trigonal CaAl4Ti5N10 (P3m1) by r²SCAN -> energy of formation -1.72 eV per atom
trigonal Mg3Al2N4 (P-3m1) by HSE -> energy of formation -0.92 eV per atom
tetragonal NaLiZnGeSe4 (I-4) by r2SCAN+rVV10 -> energy of formation -0.88 eV per atom
tetragonal TiTaRe2 (P4/mmm) by r²SCAN -> energy of formation -0.50 eV per atom